First-principles data

1. gas-phase ion-pair formation e⁻ + PH2(NHMe) → PH2⁻ + NHMe⁺ (rearranged) + e⁻: ωB97M-V//ωB97X-D3(BJ) (remark: not checked against measurements) thermochemical threshold at 0 K 7.80 eV
2. gas-phase dissociative ionization e⁻ + SnMe2(SiH3) → SnMe(SiH3)⁺ (rearranged) + CH3 + 2 e⁻: r2SCAN-D4//ωB97X-D3(BJ) (remark: not checked against measurements) thermochemical threshold at 0 K 8.84 eV